Simulation summary

clean TiN(100) surface, reaction BuNH2 → C4H10N* + H* (by N-H scission, with the H going to the surface's N; BuNH2 = butylamine), 1.16 nm² of surface per supercell / r2SCAN+rVV10 / length of the new H-N bond in the product 1.05 Å